Mo4Cu3 in Fmmm, +3.6% uniaxial strain along [001], other dimensions held / DFT (r2SCAN) / mean nearest-neighbour distance 2.584 Å / shortest bond length from Mo to its first coordination sphere 2.584 Å / maximum distance from Mo to its first-shell neighbors 3.075 Å
Cu2BiLaO4 in P-3m1, #164, in the LaYCu2O4 lattice / hybrid DFT (HSE06) / mean nearest-neighbour distance 1.940 Å / average of the 6 shortest interatomic distances from the Bi site 2.367 Å
Sn2CuSb3 in Cm, #8, +1% biaxial strain in (001), no Poisson relaxation / DFT (r2SCAN) / mean nearest-neighbour distance 2.687 Å / shortest bond length from Cu to its first coordination sphere 2.555 Å / maximum distance from Cu to its first-shell neighbors 2.582 Å
InGaBi2 in C2/m, +2.4% biaxial strain in the (001) plane, other dimensions held / DFT (r2SCAN) / mean nearest-neighbour distance 2.920 Å / shortest bond length from In to its first coordination sphere 2.888 Å / maximum distance from In to its first-shell neighbors 3.935 Å
Bi2ScGa in Ama2, #40, in the GaAlBi2 lattice / DFT-PBEsol / mean nearest-neighbour distance 2.765 Å / average of the 4 shortest interatomic distances from the Sc site 2.842 Å
Yb4Sb2O in I4/mmm, #139, in the Yb4As2O lattice / hybrid DFT (HSE06) / mean nearest-neighbour distance 2.515 Å / average of the 9 shortest interatomic distances from the Sb site 3.125 Å
C21H12OSe2 in P2/c, #13 / r²SCAN+D3(BJ) / mean nearest-neighbour distance 1.201 Å / average of the 2 shortest interatomic distances from the Se site 1.868 Å
Ni3ScSi2 in P6/mmm, #191, in the YNi3Si2 lattice / DFT (r2SCAN) / mean nearest-neighbour distance 2.436 Å / average of the 18 shortest interatomic distances from the Sc site 3.086 Å
SiGe5N8 in Pm, #6, +5.4% shear deformation between [001] and [010] / hybrid DFT (HSE06) / mean nearest-neighbour distance 1.798 Å / shortest bond length from Ge to its first coordination sphere 1.813 Å / maximum distance from Ge to its first-shell neighbors 1.864 Å
IrRb4S4 in C2/m, #12, in the Cs4IrS4 lattice / DFT-PBEsol / mean nearest-neighbour distance 2.783 Å / mean radius of the first coordination shell around the rubidium site 3.800 Å
MoW2NbS8 in Pmm2, #25, +1.2% shear deformation between [001] and [100] / r²SCAN+D3(BJ) / mean nearest-neighbour distance 2.408 Å / shortest bond length from S to its first coordination sphere 2.404 Å / maximum distance from S to its first-shell neighbors 2.449 Å
SnFeAgSe4 in Imma, #74, +2% biaxial strain in (001), no Poisson relaxation / DFT-PBEsol / mean nearest-neighbour distance 2.490 Å / shortest bond length from Ag to its first coordination sphere 2.627 Å / maximum distance from Ag to its first-shell neighbors 2.631 Å